| Crystal | Space group | Case | experiment | Theory | Result |
|---|---|---|---|---|---|
| SrNiCuSi | R3m, #160 | - | - | r2SCAN meta-GGA | density 5.233 g/cm³; mean distance to the nearest neighbour 2.522 Å; lattice constant a 4.062 Å; lattice constant c 15.85 Å; mean distance from the Si site to its 6 nearest neighbours 2.375 Å |
| CdHg3Se2Te2 | Cmm2, #35 | - | - | r2SCAN meta-GGA | density 7.214 g/cm³; mean distance to the nearest neighbour 2.722 Å; lattice constant a 9.029 Å; lattice constant b 9.031 Å; lattice constant c 6.365 Å; mean distance from the Cd site to its 4 nearest neighbours 2.753 Å |
| In3Al3As2Sb4 | P3m1, #156 | - | - | r2SCAN meta-GGA | density 4.899 g/cm³; mean distance to the nearest neighbour 2.644 Å; lattice constant a 4.389 Å; lattice constant c 21.58 Å; mean distance from the As site to its 4 nearest neighbours 2.625 Å |
| SrCrF6 | P312, #149 | - | - | r2SCAN meta-GGA | density 3.396 g/cm³; mean distance to the nearest neighbour 1.901 Å; lattice constant a 5.322 Å; lattice constant c 5.055 Å; mean distance from the Cr site to its 6 nearest neighbours 1.825 Å |
| L12 VIr3 | - | uniaxial strain ∥ [001]: -1.5% | - | r2SCAN meta-GGA | density 18.96 g/cm³; mean distance to the nearest neighbour 2.680 Å; shortest distance from Ir to its first shell of neighbours 2.680 Å; longest distance from Ir to its first shell of neighbours 2.706 Å; mean transverse strain 0.456 % |
| TaNbNi | Cmmm, #65 | - | - | r2SCAN meta-GGA | density 11.96 g/cm³; mean distance to the nearest neighbour 2.608 Å; lattice constant a 4.205 Å; lattice constant b 12.27 Å; lattice constant c 3.578 Å; mean distance from Ta to its 12 nearest neighbours 2.842 Å |
| Ga4PSb3 | R3m, #160 | - | - | r2SCAN meta-GGA | density 5.261 g/cm³; mean distance to the nearest neighbour 2.540 Å; lattice constant a 4.224 Å; lattice constant c 41.39 Å; mean distance from the Sb site to its 4 nearest neighbours 2.622 Å |
| MgHfFe4 | F-43m | - | - | r2SCAN meta-GGA | density 8.328 g/cm³; mean distance to the nearest neighbour 2.597 Å; lattice constant a 6.979 Å; mean distance from the Hf site to its 16 nearest neighbours 2.924 Å |
| Cd6SeSTe4 | C2, #5 | - | - | HSE06 hybrid DFT | density 6.213 g/cm³; mean distance to the nearest neighbour 2.740 Å; lattice constant a 21.67 Å; lattice constant b 4.531 Å; lattice constant c 7.521 Å; β of the conventional cell 110.3 ° |
| InGa3Sb2As2 | Pm, #6 | - | - | r2SCAN meta-GGA | density 5.481 g/cm³; mean distance to the nearest neighbour 2.547 Å; lattice constant a 7.000 Å; lattice constant b 4.223 Å; lattice constant c 7.351 Å; β of the conventional cell 90.14 ° |
| In2GaAl3As6 | P-4m2, #115 | - | - | r2SCAN meta-GGA | density 4.670 g/cm³; mean distance to the nearest neighbour 2.494 Å; lattice constant a 4.109 Å; lattice constant c 17.48 Å; mean distance from the As site to its 4 nearest neighbours 2.520 Å |
| CuZrSn | P63mc, #186 | - | - | r2SCAN meta-GGA | density 8.063 g/cm³; mean distance to the nearest neighbour 2.690 Å; lattice constant a 4.451 Å; lattice constant c 6.565 Å; mean distance from the Zr site to its 14 nearest neighbours 3.091 Å |
| zinc-blende mercury selenide | - | biaxially strained by +2% in the (110) plane | unstrained HgSe (F-43m): density = 8.25 g/cm³ (300 K) | r2SCAN meta-GGA | density 7.706 g/cm³; mean distance to the nearest neighbour 2.695 Å; shortest distance from Se to its first shell of neighbours 2.695 Å; longest distance from Se to its first shell of neighbours 2.698 Å; strain normal to the (110) plane -2.037 % |
| W5VN6 | P-6m2, #187 | - | - | GGA-PBEsol | density 14.89 g/cm³; mean distance to the nearest neighbour 2.149 Å; lattice constant a 2.828 Å; lattice constant c 16.97 Å; mean distance from the V site to its 6 nearest neighbours 2.097 Å |
| YGa3N4 | I-42m, #121 | - | - | r2SCAN meta-GGA | density 5.716 g/cm³; mean distance to the nearest neighbour 1.995 Å; lattice constant a 4.738 Å; lattice constant c 9.167 Å; mean distance from the Y site to its 4 nearest neighbours 2.219 Å |
| copper aluminum diselenide | P42/m, #84 | - | CuAlSe2 (chalcopyrite, I-42d): density = 4.7 g/cm³ | r2SCAN meta-GGA | density 3.919 g/cm³; mean distance to the nearest neighbour 2.308 Å; lattice constant a 5.855 Å; lattice constant c 6.142 Å; mean distance from the Cu site to its 2 nearest neighbours 2.270 Å |
| Lu4P3Sb | Cmmm, #65 | - | - | GGA-PBEsol | density 8.705 g/cm³; mean distance to the nearest neighbour 2.747 Å; lattice constant a 7.935 Å; lattice constant b 11.18 Å; lattice constant c 3.932 Å; mean distance from the Lu site to its 6 nearest neighbours 2.795 Å |
| SnFe2I6 | C2/m, #12 | - | - | r2SCAN+rVV10 | density 5.230 g/cm³; mean distance to the nearest neighbour 2.851 Å; lattice constant a 17.81 Å; lattice constant b 4.185 Å; lattice constant c 8.662 Å; β of the conventional cell 102.8 ° |
| NbPt6Sn | P4/mmm, #123 | - | - | r2SCAN meta-GGA | density 17.88 g/cm³; mean distance to the nearest neighbour 2.782 Å; lattice constant a 3.992 Å; lattice constant c 8.053 Å; mean distance from the Pt site to its 12 nearest neighbours 2.831 Å |
| Ta2CSe2 | R-3m, #166 | - | - | r2SCAN+D3(BJ) | density 10.21 g/cm³; mean distance to the nearest neighbour 2.383 Å; lattice constant a 3.319 Å; lattice constant c 27.18 Å; mean distance from the Ta site to its 3 nearest neighbours 2.234 Å |
| CsZnSbBr6 | P312, #149 | - | - | r2SCAN meta-GGA | density 3.756 g/cm³; mean distance to the nearest neighbour 2.766 Å; lattice constant a 7.037 Å; lattice constant c 8.240 Å; mean distance from Br to its 2 nearest neighbours 2.727 Å |
| SrReGe | P4/nmm, #129 | - | - | GGA-PBEsol | density 7.948 g/cm³; mean distance to the nearest neighbour 2.734 Å; lattice constant a 3.911 Å; mean distance from the Re site to its 4 nearest neighbours 2.559 Å |
| BaRa3F8 | Pm-3m, #221 | - | - | HSE06 hybrid DFT | density 6.267 g/cm³; mean distance to the nearest neighbour 2.726 Å; lattice constant a 6.352 Å; mean distance from Ra to its 8 nearest neighbours 2.763 Å; mean distance from Ba to its 8 nearest neighbours 2.714 Å |
| HfVTi2S8 | P3m1, #156 | - | - | r2SCAN+rVV10 | density 4.098 g/cm³; mean distance to the nearest neighbour 2.439 Å; lattice constant a 3.442 Å; mean distance from the V site to its 6 nearest neighbours 2.402 Å |